{"formula": "lanthanum iridium germanide LaIrGe", "sg": "P2₁3, cubic", "xc": "DFT-PBEsol", "lowest optical phonon at the zone centre (negative if imaginary) [cm⁻¹]": 25.10}
{"formula": "NaAgTeI₆", "sg": "R3, rhombohedral", "xc": "r2SCAN+D3(BJ)", "shear modulus (Hill average) [GPa]": 7.18, "Young's modulus (Hill average) [GPa]": 18.41, "energy of mixing from Ag2TeI6 and Na2TeI6 in the R-3 structure [meV/atom]": 2.579, "Poisson's ratio (Hill average)": 0.282}